Computed values

With r2SCAN, we obtain for an O atom (bonded to 1 In and 3 Zn; 3.43 Å from the defect) (the higher in coupling of 2 such) at an O vacancy holding one H (charge -1; as H on metal; the missing O was bonded to 1 In and 2 Zn; nearest metals Zn at 1.7 Å, In at 1.9 Å, Zn at 2.0 Å, Zn at 3.1 Å and Zn at 3.4 Å) in amorphous In-Zn oxide (In:Zn = 1:1) (remark: such values missed their lab check; a learned potential made the glass; it may ionize in a larger cell; metals trap two of the electrons, and in HSE06 such forms are almost never as stable as charge +1) a ¹⁷O quadrupole coupling C_Q (eQV_zz/h) of 1.89 MHz and a quadrupole asymmetry parameter η of 0.32. With r2SCAN, we obtain for an O atom (bonded to 3 Ga; 3.21 Å from the defect) at an O vacancy (charge +2; the missing O was bonded to 3 Ga; nearest metals Ga at 1.4 Å, Ga at 2.0 Å, Ga at 2.3 Å, Ga at 2.7 Å and Ga at 3.3 Å) in Ga2O3 in the amorphous phase (remark: such values missed their lab check; a learned potential made the glass) a ¹⁷O quadrupole coupling C_Q (eQV_zz/h) of 4.77 MHz and a quadrupole asymmetry parameter η of 0.82. Calculations on an O atom (bonded to 3 Ga; 2.62 Å from the defect) at an O vacancy (charge +2; the missing O was bonded to 1 In, 1 Ga and 1 Zn; nearest metals Zn at 2.5 Å, In at 2.8 Å, Ga at 2.9 Å, Ga at 3.2 Å and Zn at 3.3 Å) in amorphous phase of In-Ga-Zn-O with 1:2:1 cation stoichiometry with LAK on r²SCAN geometries (remark: such values missed their lab check; a learned potential made the glass; the sign means little, as η is near 1) yield a ¹⁷O quadrupole coupling C_Q (eQV_zz/h) of 5.33 MHz. Calculations on an O atom (bonded to 1 Ga and 3 Zn; 3.71 Å from the defect) at interstitial H (charge -1; as a hydroxyl; nearest metals Ga at 2.4 Å, Zn at 2.4 Å, Zn at 2.5 Å, Zn at 2.6 Å and Zn at 2.7 Å) in amorphous ternary oxide containing gallium and zinc in a mole ratio of 1 to 2 with HSE06 on r²SCAN geometries (remark: such values missed their lab check; a learned potential made the glass; metals trap two of the electrons, and in HSE06 such forms are almost never as stable as charge +1) yield a ¹⁷O quadrupole coupling C_Q (eQV_zz/h) of -1.91 MHz. Calculations on an O atom (bonded to 3 In and 1 Zn; 2.83 Å from the defect) at an O vacancy holding one H (charge +1; as H on metal; the missing O was bonded to 3 In; nearest metals In at 2.0 Å, In at 2.3 Å, In at 3.4 Å, In at 3.6 Å and In at 3.8 Å) in amorphous ternary oxide containing indium and zinc in a mole ratio of 2 to 1 with HSE06 on r²SCAN geometries (remark: such values missed their lab check; a learned potential made the glass; the sign means little, as η is near 1) yield a ¹⁷O quadrupole coupling C_Q (eQV_zz/h) of 2.57 MHz. With r2SCAN, we obtain for an O atom (bonded to 2 Ga and 1 Zn; to 2 Ga and 2 Zn without the defect; 3.72 Å from the defect) at interstitial H (charge -1; as a hydroxyl; nearest metals Zn at 2.3 Å, Ga at 2.5 Å, In at 2.7 Å, In at 3.0 Å and Ga at 3.1 Å) in amorphous phase of In-Ga-Zn-O with 2:3:1 cation stoichiometry (remark: such values missed their lab check; a learned potential made the glass; it may ionize in a larger cell; metals trap two of the electrons, and in HSE06 such forms are almost never as stable as charge +1; includes a lasting rearrangement of the glass) a ¹⁷O quadrupole coupling C_Q (eQV_zz/h) of 5.70 MHz and a quadrupole asymmetry parameter η of 0.51. Calculations on an O atom (bonded to 1 In, 1 Ga and 1 Zn; 2.79 Å from the defect) at an O vacancy with one H 2.5 Å away (charge -1; as H on metal; the missing O was bonded to 4 In; the metals nearest to the vacant site are In at 1.9 Å, In at 2.0 Å, In at 2.5 Å, In at 2.7 Å and Ga at 3.6 Å) in low-density a-InGaZnO4 model with ρ = 5.53 g·cm⁻³ with HSE06 on r²SCAN geometries (remark: such values missed their lab check; a learned potential made the glass; metals trap two of the electrons, and in HSE06 such forms are almost never as stable as charge +1; includes a lasting rearrangement of the glass) yield a ¹⁷O quadrupole coupling C_Q (eQV_zz/h) of 5.16 MHz. With r²SCAN with semicore states, we obtain for an O atom (bonded to 3 Ga at 1.86 to 1.95 Å) (the lower in coupling of 2 such) in amorphous ternary oxide containing indium and gallium in a mole ratio of 1 to 5 (defect-free quenched configuration #7) (remark: such values missed their lab check; a learned potential made the glass) a ¹⁷O quadrupole coupling C_Q (eQV_zz/h) of 4.96 MHz. Calculations on an O atom (bonded to 2 In and 2 Zn; 3.50 Å from the defect) at an O vacancy (charge +2; the missing O was bonded to 3 In; nearest metals In at 2.5 Å, In at 2.6 Å, In at 3.0 Å, Zn at 3.2 Å and Zn at 3.4 Å) in amorphous phase of In-Ga-Zn-O with 3:1:2 cation stoichiometry with LAK on r²SCAN geometries (remark: such values missed their lab check; a learned potential made the glass) yield a ¹⁷O quadrupole coupling C_Q (eQV_zz/h) of 3.92 MHz. With HSE06 on r²SCAN geometries, we obtain for an O atom (bonded to 3 Ga; 2.98 Å from the defect) at interstitial H (charge -1; as H on metal; nearest metals Ga at 1.6 Å, Ga at 3.3 Å, Ga at 3.4 Å, Ga at 3.5 Å and Ga at 3.5 Å) in amorphous ternary oxide containing gallium and zinc in a mole ratio of 2 to 1 (remark: such values missed their lab check; a learned potential made the glass; usually not the lowest form at this charge) a ¹⁷O quadrupole coupling C_Q (eQV_zz/h) of 5.19 MHz. Calculations on an O atom (bonded to 2 In, 1 Ga and 1 Zn; 3.73 Å from the defect) at an O vacancy holding two H (charge 0; as two H on metals; the missing O was bonded to 2 In and 2 Ga; nearest metals Ga at 1.6 Å, Ga at 1.9 Å, In at 2.9 Å, In at 3.4 Å and In at 3.5 Å) in amorphous phase of In-Ga-Zn-O with 3:2:1 cation stoichiometry with r2SCAN (remark: such values missed their lab check; a learned potential made the glass; includes a lasting rearrangement of the glass) yield a ¹⁷O quadrupole coupling C_Q (eQV_zz/h) of -1.77 MHz and a quadrupole asymmetry parameter η of 0.67. Calculations on an O atom (bonded to 2 Ga and 1 Zn; 3.36 Å from the defect) at an O vacancy (charge 0; the missing O was bonded to 1 In, 2 Ga and 1 Zn; nearest metals In at 1.6 Å, Ga at 2.0 Å, Zn at 2.1 Å, Ga at 2.2 Å and Zn at 3.6 Å) in amorphous phase of In-Ga-Zn-O with 1:3:2 cation stoichiometry with LAK on r²SCAN geometries (remark: such values missed their lab check; a learned potential made the glass) yield a ¹⁷O quadrupole coupling C_Q (eQV_zz/h) of 3.45 MHz. Calculations on an O atom (bonded to 2 In, 1 Ga and 1 Zn; 3.71 Å from the defect) at interstitial H (charge -1; as a hydroxyl; nearest metals Zn at 2.4 Å, Zn at 2.7 Å, In at 2.7 Å, In at 2.9 Å and In at 2.9 Å) in amorphous phase of In-Ga-Zn-O with 3:1:1 cation stoichiometry with HSE06 on r²SCAN geometries (remark: such values missed their lab check; a learned potential made the glass; metals trap two of the electrons, and in HSE06 such forms are almost never as stable as charge +1; includes a lasting rearrangement of the glass) yield a ¹⁷O quadrupole coupling C_Q (eQV_zz/h) of 2.71 MHz. With r2SCAN, we obtain for an O atom (bonded to 2 Ga and 2 Zn; 2.69 Å from the defect) at an O vacancy holding one H (charge -1; as H on metal; the missing O was bonded to 1 In, 1 Ga and 2 Zn; nearest metals Zn at 1.9 Å, Zn at 2.0 Å, Ga at 2.2 Å, In at 2.2 Å and Ga at 3.4 Å) in amorphous phase of In-Ga-Zn-O with 1:4:1 cation stoichiometry (remark: such values missed their lab check; a learned potential made the glass; metals trap two of the electrons, and in HSE06 such forms are almost never as stable as charge +1; includes a lasting rearrangement of the glass; the sign means little, as η is near 1) a ¹⁷O quadrupole coupling C_Q (eQV_zz/h) of 3.47 MHz and a quadrupole asymmetry parameter η of 0.93. Calculations on an O atom (bonded to 1 In, 1 Ga and 2 Zn; 3.15 Å from the defect) at an O vacancy (charge 0; the missing O was bonded to 2 In and 2 Zn; nearest metals In at 1.3 Å, Zn at 2.1 Å, In at 2.4 Å, Zn at 3.1 Å and Zn at 3.1 Å) in amorphous phase of In-Ga-Zn-O with 2:1:3 cation stoichiometry with HSE06 on r²SCAN geometries (remark: such values missed their lab check; a learned potential made the glass) yield a ¹⁷O quadrupole coupling C_Q (eQV_zz/h) of 2.61 MHz. Calculations on an O atom (bonded to 1 Ga and 2 Zn at 1.85 to 2.03 Å) in amorphous phase of In-Ga-Zn-O with 1:3:6 cation stoichiometry (defect-free quenched configuration #8) with r²SCAN with semicore states (remark: such values missed their lab check; a learned potential made the glass) yield a ¹⁷O quadrupole coupling C_Q (eQV_zz/h) of 5.63 MHz. With HSE06 on r²SCAN geometries, we obtain for an O atom (bonded to 3 In and 1 Ga; 3.10 Å from the defect) at an O vacancy (charge 0; the missing O was bonded to 2 In and 2 Ga; nearest metals Ga at 1.5 Å, Ga at 1.7 Å, In at 2.5 Å, In at 2.7 Å and In at 3.6 Å) in amorphous In-Ga oxide (In:Ga = 3:1) (remark: such values missed their lab check; a learned potential made the glass) a ¹⁷O quadrupole coupling C_Q (eQV_zz/h) of -1.36 MHz. With r2SCAN, we obtain for an O atom (bonded to 3 In and 1 Zn; 3.86 Å from the defect) at an O vacancy (charge 0; the missing O was bonded to 2 In, 1 Ga and 1 Zn; nearest metals In at 1.7 Å, In at 1.9 Å, Zn at 2.6 Å, Ga at 3.2 Å and Ga at 3.3 Å) in amorphous phase of In-Ga-Zn-O with 5:1:3 cation stoichiometry (remark: such values missed their lab check; a learned potential made the glass; the sign means little, as η is near 1) a ¹⁷O quadrupole coupling C_Q (eQV_zz/h) of -3.43 MHz and a quadrupole asymmetry parameter η of 0.96. With LAK on r²SCAN geometries, we obtain for an O atom (bonded to 2 Ga; 2.33 Å from the defect) at an O vacancy with one H 2.5 Å away (charge -1; as H on metal; the missing O was bonded to 3 In; the metals nearest to the vacant site are In at 1.6 Å, In at 1.9 Å, In at 2.2 Å, Ga at 3.2 Å and In at 3.5 Å) in amorphous ternary oxide containing indium and gallium in a mole ratio of 1 to 1 (remark: such values missed their lab check; a learned potential made the glass; metals trap two of the electrons, and in HSE06 such forms are almost never as stable as charge +1) a ¹⁷O quadrupole coupling C_Q (eQV_zz/h) of -5.66 MHz. Calculations on an O atom (bonded to 2 In and 2 Zn; 3.85 Å from the defect) at interstitial H (charge -1; as a hydroxyl; nearest metals Zn at 2.3 Å, Zn at 2.4 Å, In at 2.8 Å, Zn at 3.0 Å and In at 3.0 Å) in amorphous ternary oxide containing indium and zinc in a mole ratio of 1 to 2 with LAK on r²SCAN geometries (remark: such values missed their lab check; a learned potential made the glass; it may ionize in a larger cell; metals trap two of the electrons, and in HSE06 such forms are almost never as stable as charge +1) yield a ¹⁷O quadrupole coupling C_Q (eQV_zz/h) of 2.88 MHz. With r²SCAN with semicore states, we obtain for an O atom (bonded to 2 Ga and 1 Zn at 1.83 to 1.98 Å) in amorphous ternary oxide containing gallium and zinc in a mole ratio of 1 to 1 (defect-free quenched configuration #7) (remark: such values missed their lab check; a learned potential made the glass) a ¹⁷O quadrupole coupling C_Q (eQV_zz/h) of 5.55 MHz. Calculations on an O atom (bonded to 4 Zn; 2.53 Å from the defect) at interstitial H (charge -1; as H on metal; nearest metals Zn at 1.6 Å, Zn at 1.6 Å, Zn at 2.6 Å, Zn at 2.7 Å and Zn at 2.9 Å) in amorphous In-Zn oxide (In:Zn = 1:5) with r2SCAN (remark: such values missed their lab check; a learned potential made the glass; the structure isn't a minimum in HSE06; usually not the lowest form at this charge; includes a lasting rearrangement of the glass) yield a ¹⁷O quadrupole coupling C_Q (eQV_zz/h) of 2.63 MHz and a quadrupole asymmetry parameter η of 0.31. With r2SCAN, we obtain for an O atom (of a hydroxyl; neighbours Ga at 2.01 Å (which has 5 O), In at 2.20 Å (6 O); H at 0.973 Å; 0.97 Å from the defect) at interstitial H (charge -1; as a hydroxyl; nearest metals Ga at 2.4 Å, Ga at 2.6 Å, In at 2.7 Å, Ga at 2.9 Å and In at 2.9 Å) in amorphous In-Ga oxide (In:Ga = 1:2) (remark: such values missed their lab check; a learned potential made the glass; metals trap two of the electrons, and in HSE06 such forms are almost never as stable as charge +1; includes a lasting rearrangement of the glass) a ¹⁷O quadrupole coupling C_Q (eQV_zz/h) of -6.73 MHz and a quadrupole asymmetry parameter η of 0.30. With r²SCAN with semicore states, we obtain for an O atom (bonded to 1 In and 3 Zn at 1.93 to 2.13 Å) in amorphous phase of In-Ga-Zn-O with 1:1:2 cation stoichiometry (defect-free quenched configuration #7) (remark: such values missed their lab check; a learned potential made the glass) a ¹⁷O quadrupole coupling C_Q (eQV_zz/h) of 2.07 MHz.